Computed values

- amorphous indium gallium zinc oxide with an atomic ratio of In:Ga:Zn = 4:2:3, Ga atom (bonded to 4 O and 1 H; to 4 O without the defect; 1.76 Å from the defect) at an O vacancy holding one H (charge -1; as H on metal; the missing O was bonded to 1 In, 1 Ga and 2 Zn; nearest metals Zn at 1.6 Å, In at 2.0 Å, In at 2.2 Å, Zn at 2.3 Å and Ga at 3.0 Å): HSE06 on r2SCAN geometries (remark: such values missed their lab check; a learned potential made the glass; it may ionize in a larger cell; metals trap two of the electrons, and in HSE06 such forms are almost never as stable as charge +1) C_Q (e²qQ/h) of ⁷¹Ga 10.0 MHz
- amorphous InGaZnO4 (cooled at 3 K/ps), Ga atom (bonded to 4 O; 3.13 Å from the defect) at an O vacancy holding one H (charge -1; as H on metal; the missing O was bonded to 2 In and 1 Zn; nearest metals Zn at 1.4 Å, Ga at 1.5 Å, In at 2.4 Å, Zn at 2.9 Å and Zn at 3.5 Å): DFT (r2SCAN) (remark: such values missed their lab check; a learned potential made the glass; metals trap two of the electrons, and in HSE06 such forms are almost never as stable as charge +1) C_Q (e²qQ/h) of ⁷¹Ga -12.6 MHz, asymmetry ηQ of the quadrupole coupling tensor 0.53
- amorphous In-Ga-Zn oxide (In:Ga:Zn = 3:1:1), Ga atom (bonded to 4 O at 1.82 to 1.90 Å), defect-free, quenched sample 3: r2SCAN with semicore states (remark: such values missed their lab check; a learned potential made the glass) C_Q (e²qQ/h) of ⁷¹Ga 32.2 MHz
- non-crystalline Ga2O3, Ga atom (bonded to 6 O at 1.91 to 2.25 Å), sample 2, generated by quenching, no defect introduced: r2SCAN with semicore states (remark: such values missed their lab check; a learned potential made the glass) C_Q (e²qQ/h) of ⁷¹Ga 18.3 MHz
- a-Ga-Zn-O (cation ratio Ga:Zn = 1:5), Ga atom (bonded to 4 O; to 5 O without the defect; 2.37 Å from the defect) at an O vacancy holding one H (charge +1; as H on metal; the missing O was bonded to 1 Ga and 3 Zn; nearest metals Zn at 1.5 Å, Zn at 2.1 Å, Zn at 2.1 Å, Ga at 2.4 Å and Zn at 3.4 Å): HSE06 on r2SCAN geometries (remark: such values missed their lab check; a learned potential made the glass) C_Q (e²qQ/h) of ⁷¹Ga -10.4 MHz
- amorphous In-Ga-Zn oxide (In:Ga:Zn = 2:1:3), Ga atom (bonded to 5 O at 1.82 to 2.10 Å), defect-free, quenched sample 1: HSE06 on r2SCAN geometries (remark: such values missed their lab check; a learned potential made the glass) C_Q (e²qQ/h) of ⁷¹Ga 19.3 MHz
- a-In-Ga-O (cation ratio In:Ga = 1:1), Ga atom (bonded to 5 O; 3.23 Å from the defect) at an O vacancy holding one H (charge -1; as H on metal; the missing O was bonded to 1 In and 2 Ga; nearest metals Ga at 1.9 Å, Ga at 2.0 Å, In at 2.2 Å, In at 3.1 Å and Ga at 3.2 Å): DFT (r2SCAN) (remark: such values missed their lab check; a learned potential made the glass; it may ionize in a larger cell; metals trap two of the electrons, and in HSE06 such forms are almost never as stable as charge +1; the sign means little, as η is near 1) C_Q (e²qQ/h) of ⁷¹Ga -18.0 MHz, asymmetry ηQ of the quadrupole coupling tensor 0.94
- amorphous indium gallium zinc oxide with an atomic ratio of In:Ga:Zn = 1:4:1, Ga atom (bonded to 5 O at 1.84 to 2.27 Å), sample 1, generated by quenching, no defect introduced: LAK on r2SCAN geometries (remark: such values missed their lab check; a learned potential made the glass) C_Q (e²qQ/h) of ⁷¹Ga -15.4 MHz
- amorphous In-Ga oxide (In:Ga = 1:2), Ga atom (bonded to 4 O; 3.07 Å from the defect) at an O vacancy holding two H (charge 0; as two H on metals; the missing O was bonded to 4 Ga; nearest metals Ga at 1.6 Å, Ga at 2.1 Å, Ga at 2.3 Å, Ga at 2.3 Å and Ga at 3.2 Å): DFT (r2SCAN) (remark: such values missed their lab check; a learned potential made the glass) C_Q (e²qQ/h) of ⁷¹Ga -18.0 MHz, asymmetry ηQ of the quadrupole coupling tensor 0.51
- amorphous Ga-Zn oxide (Ga:Zn = 1:1), Ga atom (with a share of the trapped electrons; neighbours O at 1.88, 1.92 and 2.00 Å; nearest metal Ga at 2.41 Å; 2.68 Å from the defect) at interstitial H (charge -1; as a hydroxyl; nearest metals Ga at 2.4 Å, Ga at 2.5 Å, Zn at 2.5 Å, Ga at 2.7 Å and Ga at 2.9 Å): LAK on r2SCAN geometries (remark: such values missed their lab check; a learned potential made the glass; metals trap two of the electrons, and in HSE06 such forms are almost never as stable as charge +1; includes a lasting rearrangement of the glass) C_Q (e²qQ/h) of ⁷¹Ga -27.8 MHz, asymmetry ηQ of the quadrupole coupling tensor 0.65
- amorphous indium gallium zinc oxide with an atomic ratio of In:Ga:Zn = 1:3:2, Ga atom (with a share of the trapped electrons; neighbours O at 1.85, 1.91 and 1.99 Å; nearest metal Zn at 2.33 Å; 3.67 Å from the defect) at interstitial H (charge -1; as a hydroxyl; nearest metals Ga at 2.5 Å, Zn at 2.5 Å, Ga at 2.6 Å, In at 3.0 Å and Zn at 3.4 Å): LAK on r2SCAN geometries (remark: such values missed their lab check; a learned potential made the glass; metals trap two of the electrons, and in HSE06 such forms are almost never as stable as charge +1) C_Q (e²qQ/h) of ⁷¹Ga -31.0 MHz, asymmetry ηQ of the quadrupole coupling tensor 0.69
- amorphous In-Ga oxide (In:Ga = 3:1), Ga atom (with a share of the trapped electrons; neighbours O at 1.85, 1.89 and 1.90 Å; nearest metal In at 2.50 Å; 2.46 Å from the defect) at interstitial H (charge -1; as a hydroxyl; nearest metals Ga at 2.5 Å, Ga at 2.5 Å, In at 2.5 Å, In at 2.6 Å and In at 2.7 Å): HSE06 on r2SCAN geometries (remark: such values missed their lab check; a learned potential made the glass; metals trap two of the electrons, and in HSE06 such forms are almost never as stable as charge +1) C_Q (e²qQ/h) of ⁷¹Ga -21.1 MHz, asymmetry ηQ of the quadrupole coupling tensor 0.78
- a-Ga-Zn-O (cation ratio Ga:Zn = 5:1), Ga atom (bonded to 5 O; 2.55 Å from the defect) at interstitial H (charge -1; as a hydroxyl; nearest metals Ga at 2.4 Å, Ga at 2.6 Å, Ga at 2.6 Å, Ga at 2.8 Å and Zn at 2.8 Å): LAK on r2SCAN geometries (remark: such values missed their lab check; a learned potential made the glass; it may ionize in a larger cell; metals trap two of the electrons, and in HSE06 such forms are almost never as stable as charge +1; includes a lasting rearrangement of the glass) C_Q (e²qQ/h) of ⁷¹Ga 12.2 MHz
- amorphous indium gallium zinc oxide with an atomic ratio of In:Ga:Zn = 2:1:1, Ga atom (bonded to 4 O at 1.82 to 1.87 Å), sample 5, generated by quenching, no defect introduced: HSE06 on r2SCAN geometries (remark: such values missed their lab check; a learned potential made the glass) C_Q (e²qQ/h) of ⁷¹Ga -6.6 MHz